Computed values

We ran ensemble Monte Carlo (on r2SCAN's valleys corrected by HSE06) on Li$_2$SiS$_3$ in Cmc2$_1$ (remark: with couplings borrowed from higher states) and found that its drift velocity of electrons at 100 kV/cm is 0.42 10⁷ cm/s.

We ran r2SCAN on Ca$_2$GeO$_4$ in Pnma and found that its lattice thermal conductivity along a at 300 K by the Boltzmann equation in r2SCAN is 5.12 W/(m K), its lattice thermal conductivity along b at 300 K by the Boltzmann equation in r2SCAN is 7.94 W/(m K), its lattice thermal conductivity along c at 300 K by the Boltzmann equation in r2SCAN is 8.06 W/(m K), its free path beyond which half of the heat is carried at 300 K by the Boltzmann equation in r2SCAN is 47.9 nm, its mean lattice thermal conductivity with one isotope of each element at 300 K by the Boltzmann equation in r2SCAN is 7.17 W/(m K) and its share of the heat-carrying phonons' scattering that is by four-phonon collisions at 300 K by the Boltzmann equation in r2SCAN is 3.4 %. When Ca2GeO4 (cunyite, Pnma) is measured, the thermal conductivity is 0.03 W/(cm K), or 3 W/(m K) (298 K, Cr4+-doped laser crystal).